Computed values

* cubic perovskite SrZrO3: GGA-PBEsol ρ_calc 5.369 g cm⁻³, average nearest-neighbour interatomic distance 2.233 angstrom, unit cell dimension a 4.124 angstrom, minimum distance from Zr to any other atom 2.062 angstrom; vs expt.: density = 5.48 g/cm³ (cubic, theoretical (X-ray) density), a = 4.154 Å (cubic perovskite, high-temperature phase, stable above 1360 K)
* Al2GeSiO7 in Cm: GGA-PBE ρ_calc 3.735 g cm⁻³, average nearest-neighbour interatomic distance 1.714 angstrom, unit cell dimension a 6.429 angstrom, length of lattice vector b 7.890 angstrom, c 4.969 angstrom, angle between the a and c axes of the conventional cell 109.9 deg
* In2Ge2O7 in Fd-3m, under biaxial strain of +0.5% in the (110) plane: r²SCAN ρ_calc 6.967 g cm⁻³, average nearest-neighbour interatomic distance 1.946 angstrom, shortest center-to-vertex distance in the In coordination polyhedron 2.109 angstrom, distance from indium to the furthest atom in its first coordination sphere 2.115 angstrom, out-of-plane strain normal to (110) -0.468 %
* ScAlO3 in I4/mcm: GGA-PBEsol ρ_calc 4.267 g cm⁻³, average nearest-neighbour interatomic distance 1.909 angstrom, unit cell dimension a 5.105 angstrom, c 7.164 angstrom, mean Sc-site bond distance (CN = 4) 2.182 angstrom; vs expt.: ScAlO3 (perovskite, Pnma): density = 4.28 g/cm³